Simulation summary

## FePd4Ni4 intermetallic (space group I4/mmm, #139), under biaxial strain of -1.5% in the (110) plane
BEEF-vdW results
calculated band-gap energy: 0.00 eV